Computed values

| Formula | Symmetry | Case | Method | Remark | Result |
|---|---|---|---|---|---|
| α-quartz SiO2 | - | As(Si)-Mg(Si) pair, charge -1, atom: As with 4 O at 1.62 to 1.71 Å, part of the defect | r²SCAN ΔSCF | such values missed their lab check | As 3d core-level shift with respect to As_Si in the +1 charge state -2.41 eV; As 3d initial-state CLS vs. As_Si (q = +1) -2.48 eV; core-hole screening contribution to the As 3d binding-energy shift with respect to substitutional As_Si with charge +1 0.07 eV |
| clean Si(001)-(2×1) surface | - | gain peak (mostly the antisymmetric Ge-H stretch of GeH3 bonded to Si) in the infrared difference spectrum (after less before, reacting groups only, field normal to the surface, 20 cm-1 line width) of the step GeH4(g) → GeH3* + H* (at the two atoms of one dimer (bare Si and bare Si)), cell covering 2.4 square nanometres | r²SCAN+rVV10 | not checked against measurements; this method's intensities are noisy on Si and Ge, and weak ones by twofold or more; the product may have lower forms | increase in IIR per cell, reported as one line of the same peak amplitude 20 km/mol |
| anion fragmentation (In(SiH3)3⁻ → In(SiH3)2 + SiH3⁻, gas phase) | - | - | ωB97M-V//ωB97X-D3(BJ) | not checked against measurements | dissociation energy D_0 2.64 eV |
| fluorinated β-Ga2O3(010), with 2.9 terminal F and 8.7 bridging F per nm² | - | etch step HF(g) → F (on 1 Ga) + H (on 1 O) (HF splitting its H-F bond, starting over Ga and O), computational cell spanning 1.37 nm² in the surface plane | r²SCAN+rVV10 | the surface is metastable, as it has a lower form; charges from the smooth valence density | Bader charge of the reacting O atom at the transition state -1.29 e; Bader charge of the reacting Ga atom at the transition state 2.08 e; Bader charge of the reacting F atom at the transition state -0.73 e; Bader charge of the reacting H atom at the transition state 0.68 e |
| amorphous indium zinc oxide with an atomic In:Zn ratio of 1:3 | - | Zn atom (bonded to 4 O; 2.73 Å from the defect) at an O vacancy (charge 0; the missing O was bonded to 3 In and 1 Zn; nearest metals In at 2.0 Å, In at 2.0 Å, In at 2.7 Å, Zn at 2.7 Å and Zn at 2.9 Å) | LAK on r²SCAN geometries | such values missed their lab check; a learned potential made the glass; it may ionize in a larger cell; the sign means little, as η is near 1 | ⁶⁷Zn quadrupole coupling constant (C_Q) -24.6 MHz |
| amorphous In-Ga-Zn-O (In:Ga:Zn = 1:3:2) | - | Ga atom (neighbours O at 1.79, 1.84, 1.86 and 1.87 Å; nearest metal Ga at 2.90 Å), defect-free, melt-quenched sample 2 | LAK ΔSCF on r²SCAN geometries | not checked against measurements; a learned potential made the glass | Ga 2p binding energy relative to the average for gallium in the defect-free film 0.33 eV |
| isolated slab with 6 metal-atom layers built from bulk antipolar Pbca Hf0.5Zr0.5O2 in the (001) orientation | - | indexed using lattice parameters 10.0, 5.2 and 5.1 Å, alternating planes of hafnium and zirconium, uptake of 2 H2O per 53 Å² cell on each face | r²SCAN+rVV10 | not checked against measurements; sensitive to the arrangement of H; the k-mesh can miss a band edge | ionization energy averaged over both surfaces 6.45 eV; mean of the top- and bottom-surface EAs 1.80 eV; computed VBM–CBM gap (counting any surface states) 4.65 eV |
| clean (110) surface of molybdenum | - | reaction MoO2Cl2 → MoO2Cl* + Cl* at a full inhibitor layer of 1,2,4-triazole (bound by triazole → C2H3N3*; 2.6 per nm²), less one molecule per cell,, 1.54 nm² periodic slab, gas held at 10 Pa | transition-state theory on optB88-vdW//r²SCAN+rVV10 | not checked against measurements; an upper limit; with estimated vibrations | log10(net TOF / s⁻¹) at 250 °C, without competing reactions 4.2; log10(net TOF / s⁻¹) at 400 °C, without competing reactions 4.2; log10(net TOF / s⁻¹) at 550 °C, without competing reactions 4.1 |
| h-BN-like AlN with 8.33% B substitution on the cation sublattice, layers constrained to be planar | - | wz (0001) in-plane lattice, ε∥ = -1%, 1 SQS, Al44B4N48 | LDA | not checked against measurements | unit-cell edge length a 3.015 Å; unit-cell dimension along the c axis 4.581 Å |
| gas-phase dissociative ionization e⁻ + PhSH → C6H5S (SMILES [S]c1ccccc1) + H⁺ + 2 e⁻ | - | parent molecule: benzenethiol | CCSD(T)//ωB97X-D3(BJ) | not checked against measurements | 0 K thermochemical threshold energy 17.02 eV |
| gaseous RhF3⁻ | - | anion of: rhodium trifluoride | ωB97M-V//ωB97X-D3(BJ) | a ground state's spin is unsure | ground-state spin multiplicity (2S + 1) 2 |
| surface reaction PH(ads) → H(ads) + P(ads) on Al/Ir-terminated IrAl(110) | - | - | harmonic transition-state theory on rev-vdW-DF2 | this method missed its lab check on barriers; the saddle is mainly another motion than the bond's breaking | log10 of the forward rate coefficient in s⁻¹ at 200 °C 8.1; log10 of the forward rate coefficient in s⁻¹ at 300 °C 9.0; log10 of the forward rate coefficient in s⁻¹ at 400 °C 9.7; log10(k_rev/s⁻¹) at 300 °C, per site at unit coverages 3.5 |
| a-InGaZnO4 | - | In atom (bonded to 6 O; 3.78 Å from the defect) at interstitial H (charge -1; as H on metal; nearest metals Ga at 1.6 Å, Ga at 2.1 Å, Zn at 3.3 Å, In at 3.3 Å and Ga at 3.3 Å) | r²SCAN | such values missed their lab check, which had only other elements; a learned potential made the glass; usually not the lowest form at this charge | C_Q (e²qQ/h) of ¹¹⁵In 297 MHz; quadrupole asymmetry parameter η 0.43 |
| Ru(0001) surface with a 1/4 ML p(2×2) oxygen adlayer in hcp hollow sites | - | N atom (bonded to 2 C and Si) of intact adsorbed trimethyl(pyrrolidino)silane, coverage = 0.99/nm2 | PBEsol ΔSCF on r²SCAN+rVV10 geometries | its lab check passed, but had no case like this | BE(N 1s) relative to the Fermi edge with single-line experimental calibration 398.16 eV |
| amorphous In-Ga oxide (In:Ga = 3:1) | - | O atom (neighbours Ga at 1.86 Å (which has 4 O), In at 2.07 Å (5 O), In at 2.08 Å (5 O); 3.33 Å from the defect) at an O vacancy holding one H (charge +1; as H on metal; the missing O was bonded to 3 In and 1 Ga; nearest metals In at 2.1 Å, In at 2.4 Å, In at 2.5 Å, Ga at 3.2 Å and Ga at 3.4 Å) | r²SCAN ΔSCF | not checked against measurements; a learned potential made the glass; includes a lasting rearrangement of the glass; without the cell's charged background, about 0.2 eV higher per unit of positive charge | O 1s binding energy relative to the average for oxygen in the defect-free film 0.35 eV |
| NF3 adsorbed on Ir(111), with a quarter layer of O in fcc hollows (2×2) | - | coverage 0.98 per nm², intact | vdW-DF2 | at best metastable, as a reacted form is lower in r2SCAN+rVV10 | closest bonding distance of adsorbate N to surface Ir 1.97 Å |
| Y-for-Al and O-for-N co-substitution pair at the (10-10) 180° domain wall of wurtzite-structure AlN | - | IDB* (zigzag) domain wall, defect charge +1, positions (0.333, 0.667, 0) and (0.333, 0.667, -0.5) in units of the non-polar parent lattice vectors, 93 Å² of wall per defect | r²SCAN+rVV10 | - | shortest bond length of Y at its most favourable position at the domain wall 2.13 Å; Bader atomic charge of Y in the minimum-energy configuration at the domain wall 1.98 e; shortest bond length of O at its most favourable position at the domain wall 1.88 Å; Bader atomic charge of O in the minimum-energy configuration at the domain wall -1.75 e; distance from Y to its nearest bonded neighbor in the preferred domain 2.13 Å; Bader charge of Y in its preferred domain 1.98 e |
| the gas-phase dissociative ionization e⁻ + SiF2(NH3) → SiF2⁺ + NH3 + 2 e⁻ | - | - | r²SCAN-D4//ωB97X-D3(BJ) | not checked against measurements | 0 K thermochemical threshold energy 11.18 eV |
| alpha-Al2O3 | R-3c | C on Al's site next to interstitial O, charge +2, spin 1/2, about C1 symmetry, nucleus: Al with 6 O at 1.82 to 2.00 Å, 1.92 Å from the atom with the most spin | HSE06 | the isotropic part lacks core polarization | isotropic hyperfine parameter a for ²⁷Al -18.5 MHz; axial part b of the aluminum-27 hyperfine interaction (A∥ = A_iso + 2b) 0.99 MHz |
| HfMoSi | Pnma, No. 62 | DFT-r2SCAN optimised structure, b0 < a0 < c0 | LAK | - | ballistic-limit conductance per cross-sectional area, current crossing the (111) plane 0.312 ×10¹⁵ S/m² |
| Y adatom on free-standing 1L 1H-MoSe2 with one V_Mo point defect | - | at the preferred binding site | r²SCAN+rVV10 | - | atom-to-midplane distance of the sheet 0.00 Å; Bader effective charge of Y, positive for electron loss 1.74 e; shortest Y–Se distance d_min 2.74 Å; shortest Y–Mo distance d_min 3.43 Å |
| O-adsorbed W(110) (θ = 1.2 O/nm², initially adsorbate-free surface) | - | reaction H2O(g) → O(surface) + H2(g), simulation cell with a 0.85 nm² cross-section parallel to the surface | r²SCAN+rVV10 | this method missed its lab check | integral reaction energy at this coverage, averaged from zero coverage -2.01 eV |
| perovskite-type GdScO3 | - | fully relaxed, space group Pnma | r²SCAN+rVV10 | not checked against measurements | Sc effective coordination number 6; maximum atomic displacement of Sc relative to its ideal position 0.00 Å; maximum atomic displacement of O relative to its ideal position 0.73 Å |
| 3C-SiC | - | Sc(C) | r²SCAN with HSE06 band edges + a hydrogenic model with r²SCAN's band mass | less sure for a partly filled d or f shell; this method missed its lab check | (0/+) defect level above the top of the valence band 2.19 eV; (0/+) defect level below the bottom of the conduction band 0.04 eV |
| ferroelectric Pca21-phase HfO2 with uncompensated V_O (1.56% of O sites) | - | (111) film, ε_biaxial = 0%, Hf32O63 per cell, monodomain, long axis ∥ x_1, P (vs. fluorite) along +x_3 | LDA | not checked against measurements | C11 428 GPa; C22 411 GPa; C33 386 GPa; C23 137 GPa; C13 135 GPa; C12 174 GPa |
| elementary step AlH2F* + * → AlH2* + F* on RuAl(100) with Al termination | - | - | RPBE//rev-vdW-DF2 | this method puts whole depositions too far uphill | reaction energy with each species adsorbed separately 0.16 eV |
| a-In2O3 | - | O atom (neighbours In at 2.08 Å (which has 5 O), In at 2.12 Å (6 O), In at 2.14 Å (6 O)), defect-free quenched configuration #2, spectral broadening 1 eV, measured ZnO peak used as the energy calibration standard | LAK with a full core hole on r²SCAN geometries | not checked against measurements; a learned potential made the glass | O K-edge σ_abs at peak 1 of 2 0.87 Mb; absolute height of the 2nd of 2 peaks in the oxygen K-edge absorption spectrum 0.77 Mb |
| oxygen vacancy near the a-Al2O3/a-InGaZn4O7 interface | - | 2.1 Å into the amorphous Al2O3 from interface 2, total charge +2, reaction: H in the O vacancy + H on a nearby anion → the vacancy + H2 | r²SCAN | one path at one site in one model; not checked against measurements | forward reaction barrier 1.41 eV |
| TiN | Fm-3m, No. 225 | tensile axis ∥ [100], all other σij = 0 | r²SCAN | - | volume strain εV in tension at ε = 1% 0.7 %; volume strain εV in tension at ε = 2.5% 1.6 %; volume strain εV in tension at ε = 5% 3.3 %; volume strain εV in tension at ε = 7.5% 5.1 % |
| amorphous Ga-Zn oxide (Ga:Zn = 2:1) | - | Ga atom (bonded to 4 O; 3.17 Å from the defect) at an O vacancy (charge +2; the missing O was bonded to 2 Ga and 1 Zn; nearest metals Zn at 2.6 Å, Ga at 2.9 Å, Ga at 3.0 Å, Ga at 3.1 Å and Ga at 3.2 Å) | LAK on r²SCAN geometries | such values missed their lab check; a learned potential made the glass | ⁷¹Ga C_Q 14.4 MHz |
| surface reaction Rh(C2H5)(CO)2* + H* ⟶ Rh(CO)2* + C2H6* on the Al/Rh-terminated RhAl(110) slab | - | - | harmonic transition-state theory on optB88-vdW//rev-vdW-DF2 | the same calculation in rev-vdW-DF2 missed its lab check on barriers | log10 of the forward rate coefficient in s⁻¹ per surface site at 200 °C, for unit coverages of the reactants 6.8; log10 of the forward rate coefficient in s⁻¹ per surface site at 300 °C, for unit coverages of the reactants 7.9; log10 of the forward rate coefficient in s⁻¹ per surface site at 400 °C, for unit coverages of the reactants 8.6; log10(k_rev/s⁻¹) at 300 °C, per site at unit coverages 1.7 |
| neutral F atom interacting with a neutral Cl atom in vacuum | - | lowest-lying state found, classical elastic scattering, repulsive part of the interaction, vs. relative kinetic energy | scalar-relativistic PBE0 | not checked against measurements | σm at 100 eV 2.07 Å²; σm at 300 eV 1.24 Å²; σm at 1000 eV 0.551 Å²; σm at 3000 eV 0.219 Å² |